DFT results

compound  space group  case  method  remark  substitution energy [eV]
I6Mg2V  P-1  Cl at the I position (Cl(I)) (next to 3 Mg), 1 in 24  PET-OMat-S (machine-learned potential)  doubtful: it includes the strain energy of another functional's geometry  -1.2
CoGaRhZn  F-43m  In at the Ga position (In(Ga)), 1 in 8  BEEF-vdW  -  1.0
O7P2V  P21  Cr at the vanadium position (Cr(V)), 1 in 4  r²SCAN+rVV10  doubtful: it includes the strain energy of another functional's geometry  1.5
GeI2Sr4Te  P2/m  Sb at the Ge position (Sb(Ge)), 1 in 4  PBEsol+D3(BJ)  doubtful: it includes the strain energy of another functional's geometry  -1.2
antiperovskite Ca3NTl  -  Cd at the Ca position (Cd(Ca)), 1 in 24  DFT-LDA  doubtful: it includes the strain energy of another functional's geometry  1.4
LaScBi2O6  R3  Sn substituting for Bi (site 2 of 2), 1 in 6  r²SCAN+D3(BJ)-ATM  -  -0.2
L12 Cu3Pd  -  Ir at the Pd position (Ir(Pd)), 1 in 8  GGA-PBEsol  -  1.0
L12 Fe3Ge  -  Li at the Ge position (Li(Ge)), 1 in 8  GGA-PBEsol  -  1.2
L12 NbRu3  Pm-3m  Cr at the Nb position (Cr(Nb)), 1 in 8  HSE  doubtful  2.6
Mg2Pb3S3Se2  C2/m  As substituting for S (next to 3 Mg and 3 Pb), 1 in 9  LAK  doubtful: it includes the strain energy of another functional's geometry  2.5
Pd3In  Pm-3m  Sb substituting for Pd, 1 in 24  r²SCAN  doubtful  -0.9
ordered Cd0.4Zn0.6S0.2Se0.8  R3m  Ga at the Cd position (Ga(Cd)) (next to 3 S and 1 Se), 1 in 8  GGA-PBEsol  doubtful  0.9